C2SiTa [R3m], substitutional Sb on the Si site, 1 in 16 by PBEsol => DOS within ~0.4 eV of EF 0.333 states/eV per atom
N6NbTi5 [C2/m] by PBE => DOS within ~0.4 eV of EF 0.413 states/eV per atom